Simulation summary

With RPA@r2SCAN, we obtain for GaNiPdSc in F-43m a formation energy of -0.72 eV atom⁻¹.
With hybrid DFT (HSE06), we obtain for CaPt2ZnSn in P4/nmm a formation energy of -0.78 eV atom⁻¹.
With SCAN, we obtain for cubic lanthanum titanium trioxide in Pm-3m a formation energy of -3.56 eV atom⁻¹.
Calculations on GaNb3N in Cmcm with DFT-PBEsol yield a formation energy of -0.81 eV atom⁻¹.
With DFT (r2SCAN), we obtain for carbon dioxide phase I (remark: doubtful: it includes the strain energy of another functional's geometry) a formation energy of -1.40 eV atom⁻¹.
Calculations on InZr4Hf in Cmmm with r2SCAN+SOC yield a formation energy of -0.15 eV atom⁻¹.
With r2SCAN+D3(BJ), we obtain for C4H8N2O2Se in P-1 a formation energy of -0.15 eV atom⁻¹.
Calculations on Mg2MoO5 in Cmcm with WC (remark: doubtful: it includes the strain energy of another functional's geometry) yield a formation energy of -2.36 eV atom⁻¹.
With rev-vdW-DF2, we obtain for In3B3N4P2 in Amm2 a formation energy of 0.03 eV atom⁻¹.
With PET-OMat-S (machine-learned potential), we obtain for La4AsSe3 in R-3m a formation energy of -1.91 eV atom⁻¹.
With mBEEF, we obtain for CoCu3Al6 in P3m1 (remark: doubtful: it includes the strain energy of another functional's geometry) a formation energy of -0.37 eV atom⁻¹.
With hybrid DFT (HSE06), we obtain for GaCoFeRu in P-42m (remark: doubtful: it includes the strain energy of another functional's geometry) a formation energy of -0.36 eV atom⁻¹.
With SOGGA, we obtain for PtCaBa in P4/nmm a formation energy of -0.54 eV atom⁻¹.
Calculations on GaScO3 in Pmn2_1 with hybrid DFT (HSE06) yield a formation energy of -2.59 eV atom⁻¹.
Calculations on Al2ZnNi5 in Cmmm with r2SCAN+rVV10 (remark: doubtful: it includes the strain energy of another functional's geometry) yield a formation energy of -0.47 eV atom⁻¹.
Calculations on C7H7IO4 in P-1 with r2SCAN+D4 (remark: doubtful: it includes the strain energy of another functional's geometry) yield a formation energy of -0.52 eV atom⁻¹.
Calculations on Cu2MgCa2 in Immm with hybrid DFT (HSE06) yield a formation energy of -0.11 eV atom⁻¹.
Calculations on Sn4Cu2Au in C2/m with DFT-PBEsol yield a formation energy of -0.08 eV atom⁻¹.
With PBEsol+D3, we obtain for Al3N2Sb in Immm (remark: doubtful: it includes the strain energy of another functional's geometry) a formation energy of -0.34 eV atom⁻¹.
With DFT-PBEsol, we obtain for Na4NiPtSe4 in Cm a formation energy of -0.75 eV atom⁻¹.
Calculations on AgCaAsS4 in C2 with DFT (r2SCAN) yield a formation energy of -0.74 eV atom⁻¹.
Calculations on USr2P2O10 in C2/m with revTPSS (remark: doubtful: it includes the strain energy of another functional's geometry) yield a formation energy of -2.81 eV atom⁻¹.
With SOGGA, we obtain for Hg6NbZr in Amm2 (remark: doubtful: it includes the strain energy of another functional's geometry) a formation energy of -0.05 eV atom⁻¹.
Calculations on Zr4TiC2Se in P-6m2 with DFT (LDA) (remark: doubtful: it includes the strain energy of another functional's geometry) yield a formation energy of -0.84 eV atom⁻¹.